When Ta diffusion along the coincidence interface of Ru(0001) with Si-terminated 3C-SiC(111) (4:3 lattice match, 30° rotation, strains of 1.4% and 1.4% in SiC) is calculated with RPBE (remark: the same calculation in r2SCAN missed its lab check; an idealized interface), the relative energy of substitutional Ta, referenced to the most stable Ta state there is 0.00 eV and the ΔE(Ta_Ru–V_Ru) vs. the lowest-energy Ta configuration there is 1.94 eV.